DFT results

compound & symmetry & method & net magnetic moment μ [μB per atom] \\
\hline
Ag2 Ir1 O6 W1 & P2$_{1}$/m, monoclinic & r²SCAN & 0.0 \\
Fe1 H1 La1 Si1 & P4/mmm, tetragonal & r²SCAN & 0.0 \\